Calculated properties

formula & space group & system & method & remark & work function [eV] & experiment \\
\hline
V2Ru & - & (0001) film, about 13 Å thick ({111} on the underlying cubic axes) & vdW-DF3-opt2 & - & 4.2 & - \\
Hf2S3 & C2/m & (010) surface, 5.3 Å film & PBEsol & - & 4.3 & - \\
Sr$_2$Ga$_3$(001) & Cmcm & 10.8 Å thick layer & LDA & - & 2.9 & - \\
Al$_2$AsSb(010) & R-3m & 5.7 Å thick layer & r2SCAN & - & 4.1 & - \\
VTaCSe$_2$ & - & Br incorporated on the Se sublattice (next to 3 Ta) in a sheet, 5.56% Br-doped & LDA & doubtful & 4.9 & - \\
Ba$_2$IrO$_3$(010) & Immm & 8.0 Å thick layer & HSE06 & - & 2.0 & - \\
Pd$_8$AgGa$_2$(110) & C2/m & 7.6 Å thick layer & r2SCAN+SOC & - & 4.6 & - \\
Mg$_2$RhAu(110) & Fm-3m & 8.9 Å thick layer & r2SCAN+SOC & - & 4.2 & - \\
Hf5Ru4Ni & P4/mmm & (110) surface, 4.5 Å film & PBEsol & - & 4.1 & - \\
Y$_2$NiIn & - & (110)-oriented film, ~7 Å thick, indexed on the ordered crystal's axes, outermost In replaced by Mg & PBEsol & - & 3.4 & - \\
TaSn3SSe7 & Pm & sheet, 1 layer & BEEF-vdW & - & 5.6 & - \\
W & Pm-3n & (110) surface, 15.1 Å film & PBEsol & - & 4.7 & W (Im-3m): work function 5.18 eV (single crystal, (110) face, extrapolated to 0 K from 1845-2136 K, thermionic) \\
hcp calcium(0001) & - & 9.6 Å thick layer & r2SCAN+D4 & - & 3.1 & Ca (Fm-3m): work function 2.8 eV (polycrystal, averaged literature data) \\
CaY2Zn2 & P4/mbm & (100) surface, 12.3 Å film & PBEsol & - & 3.5 & - \\
Cu3Sn2Bi & P63/mmc & (10-10) surface, 10.9 Å film & r2SCAN+SOC & - & 4.4 & - \\
La$_2$PdGa(110) & P4/mmm & 12.9 Å thick layer & HSE06 & - & 2.8 & - \\
Ag$_3$Cu$_2$Al$_3$(11-20) & P3m1 & 4.3 Å thick layer & PBEsol & - & 4.5 & - \\
SrPd$_4$In$_6$(100) & I-42m & 10.5 Å thick layer & HSE06 & - & 4.1 & - \\
Sn$_3$TeSe$_8$ & - & Bi incorporated on the Se sublattice (next to 3 Sn) in a sheet, substitution level 1/24 & LDA & doubtful & 5.7 & - \\
La$_3$AuZn$_2$ & - & (110)-oriented film, slab thickness of about 8 Å & mBEEF & - & 3.1 & - \\
Hf$_2$TaSe$_6$ & - & two-dimensional structure & r2SCAN & - & 4.9 & - \\
Zr4PtGa & I422 & (100) surface, 6.7 Å film & HSE06 & - & 3.3 & - \\
Hf$_2$FeIn(110) & P4/mmm & 10.7 Å thick layer & WC & - & 3.8 & - \\
MgSc$_2$N(10-10) & P6$_3$/mmc & 13.9 Å thick layer & LDA & - & 3.2 & - \\
Co$_2$Pt$_3$Cu(110) & P4/mmm & 7.6 Å thick layer & r2SCAN & - & 5.1 & - \\
ScZrRuAg(110) & P4mm & 9.0 Å thick layer & LDA & - & 4.1 & - \\
Nb2Mo3Si10 & Fmmm & (001) surface, 11.4 Å film & HSE03 & - & 3.8 & - \\
Ir$_4$Zn$_5$(110) & I4/mmm & 16.9 Å thick layer & PBEsol & - & 5.2 & - \\
Sr2Au2Bi & Cmmm & (110) surface, 9.0 Å film & PBEsol & - & 2.6 & - \\
platinum dialuminide & - & (311)-oriented film, roughly 7 Å in thickness, outermost Al sites occupied by Ni & r2SCAN & - & 4.2 & - \\
Ca$_2$PtAu(110) & P2$_1$/m & 10.2 Å thick layer & HSE06 & - & 3.8 & - \\
VFe$_2$Pt$_3$ & - & (110)-oriented film, thickness ≈ 8 Å, indexed as {110} in the underlying tetragonal cell & PBEsol & doubtful & 4.9 & - \\